Computed values

mBEEF gives cubic Laves phase Fe$_{2}$La a density of electronic states g(E) within roughly 0.2 eV on either side of the Fermi level of 0.988 states/eV per atom, a spin polarisation near the Fermi level of -65.58 % and a max. atomic spin moment m$_{s}$ of 2.554 Bohr magnetons. LAK gives Ni$_{6}$TaGe (P4/mmm, tetragonal) a density of electronic states g(E) within roughly 0.2 eV on either side of the Fermi level of 0.500 states/eV per atom.